Task: estimate the r2SCAN+rVV10 result for the etch step (*Si)Si(OH)3 → *Si(OH) + Si(OH)2(g) (Si(OH)2 leaving) on Si(111), with one H on each top Si atom (1.15 nm² cell) (remark: the saddle covers only part of the step).
Answer: Si-O distance at the transition state (a bond that the reaction forms) 1.82 Å, scissile Si–O bond length in the transition structure 1.85 Å and scissile Si–Si bond length in the transition-state geometry 2.59 Å

Q: What does transition-state theory on RPBE//r2SCAN+rVV10 give for the reaction Si2H6(g) → Si2H5* + H* (dissociative adsorption) at the two atoms of one dimer (bare Ge and bare Ge) on clean Ge(001)-2×1 at an in-plane strain of +1.5% (2.64 nm² supercell) (remark: r2SCAN+rVV10 missed its lab check on barriers)?
A: The log rate (base 10, s⁻¹ per free site) with the gas at 1 Torr as the initial state, at 300 °C is -4.6, the log rate (base 10, s⁻¹ per free site) with the gas at 1 Torr as the initial state, at 400 °C is -3.7 and the log rate (base 10, s⁻¹ per free site) with the gas at 1 Torr as the initial state, at 500 °C is -3.0.

Q: What does LAK on r2SCAN geometries give for an In atom (bonded to 5 O; to 4 O without the defect; 3.01 Å from the defect) at interstitial H (charge +1; as a hydroxyl; nearest metals Ga at 2.4 Å, In at 2.6 Å, In at 2.7 Å, In at 3.0 Å and Ga at 3.3 Å) in amorphous indium gallium zinc oxide with an atomic ratio of In:Ga:Zn = 2:2:1 (remark: such values missed their lab check, which had only other elements; a learned potential made the glass; includes a lasting rearrangement of the glass)?
A: The ¹¹⁵In NMR quadrupolar coupling parameter C_Q is -217 MHz.

Q: What does r²SCAN give for a Ga atom (bonded to 4 O at 1.78 to 1.93 Å) in amorphous In-Ga oxide (In:Ga = 1:1) (defect-free, quenched sample 3) (remark: such values missed their lab check; a learned potential made the glass; the sign means little, as η is near 1)?
A: The gallium-71 quadrupolar coupling C_Q is -21.7 MHz and the η (EFG) is 0.94.

Task: estimate the HSE06 on r2SCAN geometries result for an O atom (neighbours Ga at 1.86 Å (which has 4 O), Zn at 2.06 Å (5 O), Zn at 2.13 Å (4 O), Zn at 2.15 Å (4 O); 2.4 Å from the defect) at interstitial H (charge 0; as H on metal; nearest metals Zn at 1.7 Å, Zn at 1.7 Å, Zn at 2.6 Å, Zn at 2.7 Å and Zn at 3.0 Å) in a-InGaZnO4 cooled at a rate of 270 × 10¹² K/s (remark: a learned potential made the glass; this form is never the stable one in HSE06).
Answer: atomic s spin population ρ_s in the PAW sphere 0.005 electrons and p-orbital spin population in the atom's PAW sphere 0.075 electrons

Q: What does rev-vdW-DF2 give for substitutional Ta at the Nb site 0.7 Å below the Si-terminated NbSi2(10-12) surface (remark: this method missed its lab check on pure metals)?
A: The substitution energy E_sub (Ta on the Nb site, elemental solid reference states) is 0.27 eV and the energy change on moving the impurity to this site from an equivalent site 4.1 Å below the surface is 0.05 eV.

Q: What does r2SCAN-D4//PBE0-D3(BJ) give for the gas-phase reaction W(CO)5(N2) → W(CO)4(N2) + CO (remark: this method missed its lab check)?
A: The enthalpy of bond dissociation at 298 K is 195.2 kJ/mol.

Q: What does RPBE-D3(0) on r2SCAN+rVV10 geometries give for one He atom on free-standing graphene with a six-atom hole (one ring) whose 6 rim atoms are replaced by N (remark: r2SCAN+rVV10 missed its lab check on the few such cases measured; partly strain, at r2SCAN+rVV10's lattice constant)?
A: The relative energy of the membrane-crossing TS (free gas + sheet = 0) is 0.080 eV and the diffusion barrier through the sheet, starting from the physisorption site is 0.112 eV.

Q: What does PBEsol ΔSCF on r2SCAN geometries give for an O atom (bonded to 1 Ti at 1.94 Å and 2 Hf at 2.02 to 2.29 Å; 5.2 Å from the defect's centre; 2.0 Å into the monoclinic HfO2(010) from the electrode's outer plane) at an O vacancy (4.3 Å into the monoclinic HfO2(010) from the electrode's outer plane) in a stack of (010)-oriented monoclinic HfO2 between two (001)-oriented TiN electrodes with O added at an areal density of 3.7 nm⁻² (remark: atoms' shifts narrowly missed their lab check; one small model of the interface; includes a wider rearrangement of the stack; the shift's zero is unsure by a few tenths of an eV)?
A: The O 1s XPS chemical shift relative to the average binding energy 3–5.5 Å from the metal electrode in defect-free monoclinic HfO2(010) is -0.55 eV, the initial-state term of ΔE_B(O 1s) relative to the mean E_B at 3–5.5 Å from the metal in defect-free monoclinic HfO2(010) is 0.00 eV and the screening part of the O 1s XPS chemical shift, measured from the mean line position 3–5.5 Å away from the metal in (010)-oriented monoclinic HfO2 with the defect absent is -0.55 eV.

Task: estimate the HSE result for orthorhombic Lu3BC3 [Cmcm] (crystal structure from r²SCAN, cell edges a, b, c in order of increasing length).
Answer: G/A (ballistic) across (111) 0.0947 ×10¹⁵ S/m²

Task: estimate the ωB97M-V//r2SCAN+rVV10 with a CCSD(T) cluster correction result for the reaction SiH3* + H* → SiH2* + H2(g) (elimination from an adsorbed fragment; the group's H leaves with the other site's H, and its Si atom bonds to that site) at an atom of a step's edge and a top atom bonded to it (Si-SiH3 and C-H) on otherwise H-covered 4H-SiC(000-1) with bilayer steps (2.62 nm² cell) (remark: not checked against measurements).
Answer: activation energy 4.11 eV and ΔE‡_rev (adsorbed products) 1.99 eV

Q: What does r2SCAN-D4//ωB97X-D3(BJ) give for the gas-phase dissociative electron attachment e⁻ + Se(OH)(OiPr) → Se(OiPr)⁻ + OH (remark: not checked against measurements)?
A: The thermodynamic threshold (T = 0 K) is 1.02 eV.

Q: What does r2SCAN+rVV10 give for the reaction HfCp(NMe2)3 → C11H22HfN3* + H* (by C-H scission; HfCp(NMe2)3 = (cyclopentadienyl)tris(dimethylamido)hafnium) at a full inhibitor layer of butanethiol (bound by BuSH → C4H9* + S* + ½ H2; 2.7 per nm²) on bare W(110) surface (surface cell area 1.48 nm²) (remark: an unconfirmed saddle; the inhibitors move aside, over an unknown barrier)?
A: The Bader charge of the reacting W atom at the transition state is 0.32 e, the Bader charge of the reacting C atom at the transition state is -0.34 e and the Bader charge of the reacting H atom at the transition state is -0.13 e.

Q: What does r2SCAN+rVV10 give for zb-GaN:Ca,Ge with Ca on 16.7% and Ge on 16.7% of cation sites (zero pressure, one Ga32Ca8Ge8N48 SQS)?
A: The average QTAIM atomic charge of Ga is 1.63 e, the average QTAIM atomic charge of Ge is 2.02 e, the average QTAIM atomic charge of Ca is 1.44 e and the average QTAIM atomic charge of N is -1.66 e.

Task: estimate the transition-state theory on optB88-vdW//r2SCAN+rVV10 result for the reaction [CH3O3S]* + HfCp(NMe2)3 → NMe2* + [CH3O3S]Hf(C5H5)(NMe2)2 (HfCp(NMe2)3 = (cyclopentadienyl)tris(dimethylamido)hafnium) at a full inhibitor layer of methanesulfonic acid (bound by MeSO3H + NH2* → CH3SO3* + NH3; 3.4 per nm²), less one molecule per cell, on amorphous Si3N4 with 4.3 NH2 and 4.3 NH per nm² (1.16 nm² cell, gas at 10 Pa) (remark: not checked against measurements; a higher saddle may lie on the way; an unconfirmed saddle; its edge-sharing tetrahedra may be unusually reactive; one patch of a glass that a learned potential made; the slab has a lower form; with estimated vibrations).
Answer: log10 of the forward rate constant from the adsorbed state (s⁻¹) at 250 °C -20.6

Task: estimate the ωB97M-V//ωB97X-D3(BJ) result for the gas-phase dissociative electron attachment e⁻ + AlMe(CF3) → AlMe + CF3⁻ (remark: not checked against measurements).
Answer: thermodynamic threshold (T = 0 K) -0.03 eV